First-principles data

tetragonal La2PtCuAs2O2 in P-4m2 / DFT (r2SCAN) / interband ε2 at 3 eV: 10 / interband ε2 at 5 eV: 5.3
monoclinic La-Ga-Sn compound La2GaSn2 in C2/m / DFT (r2SCAN) / interband ε2 at 0.5 eV: 35 / interband ε2 at 0.75 eV: 28 / interband ε2 at 1 eV: 25 / interband ε2 at 1.25 eV: 24 / interband ε2 at 1.5 eV: 20 / interband ε2 at 2 eV: 22
monoclinic strontium platinum silicide Sr2PtSi2 in C2/m / DFT (r2SCAN) / interband ε2 at 0.5 eV: 50 / interband ε2 at 0.75 eV: 18 / interband ε2 at 1 eV: 12 / interband ε2 at 1.25 eV: 11 / interband ε2 at 1.5 eV: 9.7 / interband ε2 at 2 eV: 8.3
Au2Sb in C2/m / DFT (r2SCAN) / interband ε2 at 0.5 eV: 81 / interband ε2 at 0.75 eV: 83 / interband ε2 at 1 eV: 66 / interband ε2 at 1.25 eV: 41 / interband ε2 at 1.5 eV: 30 / interband ε2 at 2 eV: 21
CaAg2Zn2 in I4/mmm / DFT (r2SCAN) / interband ε2 at 3 eV: 2.4 / interband ε2 at 5 eV: 5.0
tetragonal lanthanum cobalt tin silicide La2Co2SnSi in P4mm / DFT (r2SCAN) / interband ε2 at 0.5 eV: 20 / interband ε2 at 0.75 eV: 20 / interband ε2 at 1 eV: 25 / interband ε2 at 1.25 eV: 22 / interband ε2 at 1.5 eV: 17 / interband ε2 at 2 eV: 13
Zr3NbAl12 in P4mm / DFT (r2SCAN) / interband ε2 at 0.5 eV: 27 / interband ε2 at 0.75 eV: 23 / interband ε2 at 1 eV: 29 / interband ε2 at 1.25 eV: 27 / interband ε2 at 1.5 eV: 28 / interband ε2 at 2 eV: 28
triclinic yttrium cobalt carbide Y3CoC4 in P-1 / DFT (r2SCAN) / interband ε2 at 0.5 eV: 38 / interband ε2 at 0.75 eV: 34 / interband ε2 at 1 eV: 26 / interband ε2 at 1.25 eV: 24 / interband ε2 at 1.5 eV: 23 / interband ε2 at 2 eV: 12